First-principles data

[PBEsol] amorphous SiO2 surface with 4.1 OH groups per nm², band of the bend of OH bonded to Si (the highest in wavenumber of 3 such; one mode per cell), in-plane cell area of 1.5 nm² (remark: not checked against measurements; one small patch, and a learned potential made the glass): infrared intensity per cell for polarization perpendicular to the surface = 23 km/mol
[r2SCAN+rVV10] (0001)-oriented WZ GaN between two shorted LaNiO3(001) electrodes terminated by LaO planes, 8 cation planes, cubic perovskite LaNiO3 adopting the film's in-plane lattice, monodomain film (remark: not checked against measurements): mean out-of-plane polar cation–anion displacement δz in the bulk crystal = 0.64 Å
[r2SCAN+rVV10] otherwise H-passivated Si(001)-2×1 surface with rebonded SB steps, reaction In(CH3)3(g) → In(CH3)2* + CH3* (dissociative adsorption) at two neighbouring rebonded atoms at a step's foot (bare Si and bare Si), A = 4.73 nm² per surface cell (remark: not checked against measurements): energy of adsorption before reaction, with negative values for bound states = -0.81 eV, reaction energy ΔE, separated reactants → product = -3.29 eV
[HSE06] monoclinic O2Zr [P21/c, No. 14], N_O-Sc_Zr, minimum-energy configuration at every charge state (remark: the supercell may bias an open shell's anisotropy; not checked against measurements): strain derivative of the defect formation energy, dE_f/dε, for biaxial tension in the (001) plane, q = +1, EF at the VBM = -8 meV/%, rate of change of formation energy with axial tensile strain, stress applied along [100] only, charge +1, electron chemical potential at the valence band maximum = -20 meV/%